Simulation summary

compound	symmetry	case	functional	remark	result
AlMn6Sn5Zr	P-6m2	neutral Al antisite on the Sn site (Al_{Sn}) (site 3 of 4), supercell size: 39 atoms	WC	-	mean density of states in a window of roughly ±0.4 eV centred on EF 0.628 states/eV per atom; spin polarisation in the vicinity of the Fermi level 1.40 %; largest atomic spin magnetic moment 2.303 μB
N5Sc8	R-3m	-	r2SCAN meta-GGA	-	mean density of states in a window of roughly ±0.4 eV centred on EF 0.423 states/eV per atom
Ge7Sn5	P3	Al replacing Sn (Al_{Sn}) (next to 1 Ge and 3 Sn), 1/15 substitution	optB88-vdW	-	mean density of states in a window of roughly ±0.4 eV centred on EF 0.142 states/eV per atom
Sr2CaPt7Si2	C2/m	Ba substituting for Sr, 1 in 6	DFT-LDA	-	mean density of states in a window of roughly ±0.4 eV centred on EF 0.353 states/eV per atom
Ge3Nb3Ti2	P63/mcm	Sc replacing Ti (Sc_{Ti}), 1/8 substitution	r2SCAN+SOC	doubtful: the cells may differ in a second way, such as a distortion that only some of them made, so their differences needn't come from the stated change	mean density of states in a window of roughly ±0.4 eV centred on EF 0.745 states/eV per atom
AlC2Nb2W	P63mc	neutral W antisite on the Al site (W_{Al}), supercell size: 48 atoms	vdW-DF2	-	mean density of states in a window of roughly ±0.4 eV centred on EF 0.419 states/eV per atom
Co4Fe3Ni5	P2/m	-	BEEF-vdW	-	mean density of states in a window of roughly ±0.4 eV centred on EF 0.819 states/eV per atom; spin polarisation in the vicinity of the Fermi level -53.80 %; largest atomic spin magnetic moment 2.714 μB
Fe2IrZr3	P4/mmm	-	HSE06 hybrid DFT	doubtful: the cell isn't fully relaxed	mean density of states in a window of roughly ±0.4 eV centred on EF 0.515 states/eV per atom; spin polarisation in the vicinity of the Fermi level -7.94 %; largest atomic spin magnetic moment 2.743 μB
CuIn2MnS4	I-42m	Re replacing Mn (Re_{Mn}), 1/4 substitution	HSE06 hybrid DFT	-	mean density of states in a window of roughly ±0.4 eV centred on EF 0.227 states/eV per atom; spin polarisation in the vicinity of the Fermi level 1.58 %; total spin magnetic moment of the cell 13.49 μB; largest atomic spin magnetic moment 4.376 μB
AuCo2Cu3Sn6	P312	-	HSE06 hybrid DFT	-	mean density of states in a window of roughly ±0.4 eV centred on EF 0.311 states/eV per atom
YPd3AuB	P6/mmm	Ca substituting for Y (18-fold site), 1 in 6	GGA-PBEsol	-	mean density of states in a window of roughly ±0.4 eV centred on EF 0.357 states/eV per atom
FeNb6Rh	Pm-3	-	OFR2	-	mean density of states in a window of roughly ±0.4 eV centred on EF 0.833 states/eV per atom
Ni6SbZr	P4/mmm	-	GGA-PBEsol	-	mean density of states in a window of roughly ±0.4 eV centred on EF 0.542 states/eV per atom
Au2BaGa2	I4/mmm	-	HSE12s	-	mean density of states in a window of roughly ±0.4 eV centred on EF 0.460 states/eV per atom
TaW7	Pm-3	Mn replacing W (Mn_{W}) (14-fold site), with 3.57% manganese	r2SCAN meta-GGA	-	mean density of states in a window of roughly ±0.4 eV centred on EF 0.524 states/eV per atom
AsNb4P7Ta4	Cm	neutral Ta antisite on the Nb site (Ta_{Nb}) (site 3 of 4), supercell size: 32 atoms	GGA-PBEsol	-	mean density of states in a window of roughly ±0.4 eV centred on EF 0.203 states/eV per atom